Simulation summary

When the gas-phase ion-pair formation e⁻ + SnH3(NEt2) → SnH2(NEt2)⁺ + H⁻ + e⁻ is calculated with ωB97M-V//ωB97X-D3(BJ) (remark: not checked against measurements), the 0 K thermochemical limit for the reaction is 8.75 eV.

We ran ωB97M-V//ωB97X-D3(BJ) on the gas-phase dissociative electron attachment e⁻ + SbO2Br → SbO2 + Br⁻ (remark: not checked against measurements) and found that its 0 K thermochemical limit for the reaction is -1.40 eV.